First-principles data

Task: estimate the PBE0-D3(BJ)//ωB97X-D3(BJ) result for the gas-phase dissociative electron attachment e⁻ + ZnHMe → ZnH + CH3⁻ (remark: not checked against measurements).
Answer: thermodynamic threshold (T = 0 K) 3.09 eV